With RPA@r2SCAN, we obtain for Hf2V2SiGe in #107 a formation energy of -0.67 eV per atom.
Calculations on Mg5Zr3 in #139 with SOGGA11 yield a formation energy of 0.09 eV per atom.
Calculations on Ba4Pt2AuZn in P-6m2 with DFT (PBEsol) yield a formation energy of -0.55 eV per atom.
Calculations on Ba3Ga2O6 in #139 with r2SCAN meta-GGA yield a formation energy of -2.58 eV per atom.
With r2SCAN+D3(BJ), we obtain for Hf3S4Te2 in #12 a formation energy of -1.56 eV per atom.
With MACE-MPA-0 (machine-learned potential), we obtain for PbZnSSe in #186 a formation energy of -0.53 eV per atom.
Calculations on CsInTe2 in #40 with PET-OMAD-S (machine-learned potential) yield a formation energy of -0.66 eV per atom.
Calculations on HfNi8 in #139 with r2SCAN meta-GGA yield a formation energy of -0.15 eV per atom.
With RPA@r2SCAN, we obtain for LaZnSi in #187 (remark: doubtful: it includes the strain energy of another functional's geometry) a formation energy of -0.65 eV per atom.
With LAK, we obtain for HfNb2P in #63 (remark: doubtful: it includes the strain energy of another functional's geometry) a formation energy of -0.82 eV per atom.
With WC, we obtain for MgZnHg4Se6 in #8 (remark: doubtful: it includes the strain energy of another functional's geometry) a formation energy of -0.48 eV per atom.
With PET-OMat-S (machine-learned potential), we obtain for YNi3Al2 in Cmmm a formation energy of -0.60 eV per atom.
With DFT-LDA, we obtain for CH3BCl5NSi in #11 a formation energy of -0.98 eV per atom.
With PET-OMat-S (machine-learned potential), we obtain for VB4 in Immm a formation energy of -0.30 eV per atom.
Calculations on Ca2CrP3 in P-1 with HSE06 hybrid DFT yield a formation energy of -0.63 eV per atom.
Calculations on Ti3Pd4 in #139 with vdW-DF-cx yield a formation energy of -0.57 eV per atom.
With r2SCAN meta-GGA, we obtain for Ti3Co2Ga3 in P-62m a formation energy of -0.48 eV per atom.
With r2SCAN meta-GGA, we obtain for HfNbCrN3 in #12 (remark: not the ground state) a formation energy of -1.26 eV per atom.
With LAK, we obtain for Ba2SnSeS6 in #31 (remark: doubtful: it includes the strain energy of another functional's geometry) a formation energy of -1.06 eV per atom.
Calculations on CaMg5InGa in #15 with HSE06 hybrid DFT yield a formation energy of -0.18 eV per atom.
With DFT (PBEsol), we obtain for KTlZn2As2 in #164 a formation energy of -0.24 eV per atom.
Calculations on In2SSeTe in #6 with r2SCAN+rVV10 (remark: doubtful: it includes the strain energy of another functional's geometry) yield a formation energy of -0.61 eV per atom.
Calculations on CaPS3 in #148 with r2SCAN+D3(BJ) yield a formation energy of -1.27 eV per atom.
Calculations on Ti4SnSb in #187 with DFT (PBEsol) yield a formation energy of -0.42 eV per atom.